First-principles data

the gas-phase dissociation Ir(O)H → IrO + H by PBE0-D3(BJ)//ωB97X-D3(BJ) (remark: not checked against measurements; a ground state's spin is unsure) => D_0 3.00 eV